Simulation summary

PET-OMat-S (machine-learned potential) run on Ti4CoNi3Ge4 (space group I-42m) finished: atomic volume = 14 Å³/atom
PET-OMAD-S (machine-learned potential) run on Al3Sc2In2N7 (space group I4/mmm, #139), -0.75% biaxial strain in the (001) plane finished: atomic volume = 10 Å³/atom
rev-vdW-DF2 run on NbMo3Se6Te2 (space group P3m1, #156), -0.8% biaxial strain in the (0001) plane finished: atomic volume = 22 Å³/atom
GAM run on Ni7Pt2 (space group P-31m, #162) finished: atomic volume = 12 Å³/atom
HSE06 run on Li4Pb2S5O (space group Cm, #8) finished: atomic volume = 21 Å³/atom
PET-MAD-S 1.6 (machine-learned potential) run on Al2NbVO8 (space group Pmma), -1.2% biaxial strain in the (001) plane finished: atomic volume = 11 Å³/atom
PET-OMat-S (machine-learned potential) run on Ca2IrNi3P4 (space group P-4m2, #115), at 4 GPa finished: atomic volume = 15 Å³/atom
r²SCAN run on Mg2RuAl (space group P6_3/mmc, #194) finished: atomic volume = 17 Å³/atom
PBEsol run on CuFe6Ni7 (space group P4/mmm, #123), at 1.5 GPa finished: atomic volume = 11 Å³/atom
PET-MAD-S 1.6 (machine-learned potential) run on CaLaSe2 (space group P4/mmm, #123), +0.75% biaxial strain in the (001) plane finished: atomic volume = 28 Å³/atom
PBEsol run on NdScSb (space group I4/mmm, #139) finished: atomic volume = 27 Å³/atom
revTPSS run on tricopper antimonide (space group Pm-3m, #221) finished: atomic volume = 14 Å³/atom